Q: What does r2SCAN+rVV10 give for the reaction MoCl5 → MoCl4* + Cl* at a full inhibitor layer of trichloro(propyl)silane (bound by Si(nPr)Cl3 → SiC3H7* + 3 Cl*; 1.3 per nm²), less one molecule per cell, on clean tungsten (110) surface (cell footprint 1.48 nm²) (remark: the inhibitors move aside, over an unknown barrier)?
A: The QTAIM charge of the reacting W atom at the transition state is 0.20 e, the QTAIM charge of the reacting Mo atom at the transition state is 1.11 e and the QTAIM charge of the reacting Cl atom at the transition state is -0.60 e.